Simulation summary

At the r²SCAN on HSE06 geometries level, a boron–arsenic defect pair (B<sub>Ga</sub>–As<sub>Ga</sub>) in zinc-blende GaAs [F-43m] (charge +1, spin 1/2, about Cs symmetry) shows a net unpaired spin on all arsenic atoms combined of 0.86 electrons, a net unpaired spin on all boron atoms combined of 0.02 electrons and a net unpaired spin on all gallium atoms combined of 0.12 electrons.